Task: estimate the r2SCAN result for NbVFe6 (P-6m2) (remark: doubtful: it relaxed to a cell whose proportions differ from the given one's by over 8%).
Answer: softest optical mode frequency at q = 0 (negative if unstable) -86.31 cm-1

Q: What does PBEsol give for HfTa2CrC4 (C2/m)?
A: The softest optical mode frequency at q = 0 (negative if unstable) is 112.7 cm-1.

Task: estimate the r2SCAN result for CrFe2Al (P4/mmm).
Answer: softest optical mode frequency at q = 0 (negative if unstable) 225.3 cm-1

Q: What does PET-OMat-S (machine-learned potential) give for ZrFe2Pd9 (P4/mmm)?
A: The softest optical mode frequency at q = 0 (negative if unstable) is 76.37 cm-1.

Task: estimate the PET-OMAD-S (machine-learned potential) result for BaMgAgGa (R3m).
Answer: softest optical mode frequency at q = 0 (negative if unstable) 60.08 cm-1

Task: estimate the r2SCAN result for Rb2PdS2 (Cmc21).
Answer: softest optical mode frequency at q = 0 (negative if unstable) 16.57 cm-1

Q: What does SevenNet-0 (machine-learned potential) give for CoNiAl2 (P4/mmm)?
A: The softest optical mode frequency at q = 0 (negative if unstable) is 145.9 cm-1.

Q: What does MACE-MPA-0 (machine-learned potential) give for Co2CuPtRu2Si6 (Pm) (remark: doubtful: it relaxed to a cell whose proportions differ from the given one's by over 8%)?
A: The softest optical mode frequency at q = 0 (negative if unstable) is 56.45 cm-1.